When trigonal barium magnesium niobium oxide (Ba$_3$MgNb$_2$O$_9$) in P$\bar{3}$m1, #164 is calculated with r²SCAN, the mean phonon frequency (Ba) is 108 cm-1, the mean phonon frequency (Mg) is 303 cm-1, the mean phonon frequency (Nb) is 254 cm-1 and the mean phonon frequency (O) is 392 cm-1.

We ran r2SCAN+U on Y3Ga3Cr2O12 in Ia-3d and found that its mean phonon frequency (Y) is 185 cm-1, its mean phonon frequency (Ga) is 259 cm-1, its mean phonon frequency (Cr) is 321 cm-1 and its mean phonon frequency (O) is 463 cm-1.

We ran r²SCAN on monoclinic Y$_2$MnScS$_6$ in P2$_1$/c, #14 and found that its mean phonon frequency is 206 cm-1, its Debye temperature of the mean phonon frequency is 395 K, its widest phonon gap is 0 cm-1, its zero point energy is 38.3 meV/atom and its isochoric specific heat at 298 K is 0.484 J/(g K).

When tetragonal Li$_2$BeSiS$_4$ in I$\bar{4}$, #82 is calculated with r²SCAN, the mean phonon frequency (Li) is 330 cm-1, the mean phonon frequency (Be) is 474 cm-1, the mean phonon frequency (Si) is 398 cm-1 and the mean phonon frequency (S) is 260 cm-1.

When rhombohedral Sb$_4$Se$_3$ in R$\bar{3}$m, #166 is calculated with r2SCAN+rVV10, the mean phonon frequency is 104 cm-1, the Debye temperature of the mean phonon frequency is 199 K, the widest phonon gap is 0 cm-1, the zero point energy is 19.3 meV/atom and the isochoric specific heat at 298 K is 0.235 J/(g K).

We ran r²SCAN on TiP-type HfAs and found that its mean phonon frequency (Hf) is 113 cm-1 and its mean phonon frequency (As) is 202 cm-1.

We ran r²SCAN on rhombohedral cesium hexafluorobromate(V) (CsBrF$_6$) in R$\bar{3}$, #148 and found that its mean phonon frequency (Cs) is 55 cm-1, its mean phonon frequency (Br) is 284 cm-1 and its mean phonon frequency (F) is 234 cm-1.

We ran r²SCAN on HfO2 in Pbca and found that its mean phonon frequency (Hf) is 168 cm-1 and its mean phonon frequency (O) is 467 cm-1.

When monoclinic MgHgS$_2$ in Cm, #8 is calculated with r²SCAN, the mean phonon frequency (Mg) is 252 cm-1, the mean phonon frequency (Hg) is 57 cm-1 and the mean phonon frequency (S) is 236 cm-1.

We ran r²SCAN on orthorhombic CuMnCrS$_4$ in Imma, #74 and found that its mean phonon frequency is 240 cm-1, its Debye temperature of the mean phonon frequency is 461 K, its widest phonon gap is 0 cm-1, its zero point energy is 44.7 meV/atom and its isochoric specific heat at 298 K is 0.517 J/(g K).

We ran r2SCAN+rVV10 on monoclinic CH$_3$KO$_4$S in P2$_1$/c, #14 and found that its mean phonon frequency (K) is 127 cm-1, its mean phonon frequency (H) is 1673 cm-1, its mean phonon frequency (C) is 716 cm-1, its mean phonon frequency (O) is 508 cm-1 and its mean phonon frequency (S) is 672 cm-1.

When tetragonal Sr$_3$PbF$_8$ in I4/mmm, #139 is calculated with r²SCAN, the mean phonon frequency (Sr) is 146 cm-1, the mean phonon frequency (Pb) is 83 cm-1 and the mean phonon frequency (F) is 237 cm-1.